First-principles data

PET-OMAD-S (machine-learned potential) gives Ga3P2As (P-4m2, no. 115) a volume of 21 Å^3/atom.